Sr2InMoO6 in P21/c was studied in r2SCAN+U shifted to the HSE06 gap, where its n (λ = 589 nm, E nearly ⊥ bc) equals 2.34, its refractive index nb at 589 nm equals 2.35 and its refractive index at 589 nm at 5° to the c axis equals 2.37.
BiGaS3 in Ama2 was studied in r2SCAN shifted to the HSE06 gap + SOC, where its refractive index along the a axis at 589 nm equals 3.31, its refractive index nb at 589 nm equals 3.23 and its nc(589 nm) equals 3.18.
Ni2UO2(PO4)2 in C2/m was studied in r2SCAN+U shifted to the HSE06 gap, where its refractive index at 589 nm nearly normal to the ab plane equals 1.83, its refractive index nb at 589 nm equals 1.92 and its 589 nm refractive index along an indicatrix axis inclined at 6° to a equals 1.95.
GdSBr in P21/c was studied in r2SCAN+rVV10 shifted to the HSE06 gap, where its 589 nm refractive index along an indicatrix axis inclined at 5° to a equals 2.25, its refractive index at 589 nm nearly normal to the ab plane equals 2.37 and its refractive index nb at 589 nm equals 2.39.
Rb3PrNd2Te6 in C2/m was studied in r2SCAN+rVV10 shifted to the HSE06 gap, where its refractive index at 589 nm normal to the ab plane equals 2.60, its refractive index nb at 589 nm equals 2.92 and its refractive index along the a axis at 589 nm equals 2.92.
K3Ce2ScS6 in C2/m was studied in r2SCAN+rVV10 shifted to the HSE06 gap, where its refractive index at 589 nm normal to the ab plane equals 2.01, its refractive index nb at 589 nm equals 2.15 and its refractive index along the a axis at 589 nm equals 2.15.
SrCo2V2O8 in I41cd was studied in r2SCAN+U shifted to the HSE06 gap, where its refractive index for 589 nm light polarised normal to the c axis equals 2.22 and its nc(589 nm) equals 2.20.
Sr3Sn2As4 in P21/c was studied in r2SCAN+rVV10 shifted to the HSE06 gap, where its 589 nm refractive index along an indicatrix axis inclined at 23° to a equals 3.75, its refractive index nb at 589 nm equals 3.85 and its refractive index at 589 nm at 44° to the c axis equals 4.22.